WSeTe/MoSSe vdW heterojunction
functional: r²SCAN+rVV10
interlayer adhesion energy: 17.8 meV/Å^2
interface spacing: 3.78 angstrom
interfacial dipole: -0.0918 eV

ZrSeS/Mo<sub>0.75</sub>W<sub>0.25</sub>Te<sub>2</sub> vdW heterojunction
functional: r²SCAN+rVV10
remark: unreliable, as it has next to no gap
interlayer adhesion energy: 15.5 meV/Å^2
interface spacing: 3.57 angstrom
interfacial dipole: 0.181 eV

YOI/MoSTe vdW heterojunction
functional: r²SCAN+rVV10
interlayer adhesion energy: 13.5 meV/Å^2
interface spacing: 3.95 angstrom
interfacial dipole: -0.0568 eV

LaOI/PbFI vdW heterojunction
functional: r²SCAN+rVV10
interlayer adhesion energy: 9.49 meV/Å^2
interface spacing: 3.85 angstrom
interfacial dipole: 6.42e-05 eV

SnS/PtTeSe vdW heterojunction
functional: r²SCAN+rVV10
interlayer adhesion energy: 22.0 meV/Å^2
interface spacing: 3.14 angstrom
interfacial dipole: -0.482 eV

PtSe<sub>2</sub>/HfS<sub>2</sub> vdW heterojunction
functional: r²SCAN+rVV10
interlayer adhesion energy: 14.2 meV/Å^2
interface spacing: 3.40 angstrom
interfacial dipole: -0.0452 eV

antimonene on MoTeSe
functional: r²SCAN+rVV10
interlayer adhesion energy: 14.5 meV/Å^2
interface spacing: 3.59 angstrom
interfacial dipole: -0.115 eV

ZrNI/MoSe<sub>2</sub> vdW heterojunction
functional: r²SCAN+rVV10
interlayer adhesion energy: 15.9 meV/Å^2
interface spacing: 3.67 angstrom
interfacial dipole: -0.0760 eV